DFT results

the Si vacancy on Mo/Si-terminated C11b MoSi2(103), ideal cut | DFT (r2SCAN) (remark: this method missed its lab check on pure metals' adatoms; may include the magnetism of the slab's underside; uses lower magnetic states in which it wasn't relaxed; this ideal face wouldn't be stable in equilibrium; may not be converged with the cell's size) | activation energy Q for [010] diffusion, formation plus migration, at exact stoichiometry and 300 °C: 2.27 eV | Q⊥ (E_f + Em) for diffusion perpendicular to [010], stoichiometric crystal at 300 °C: 3.16 eV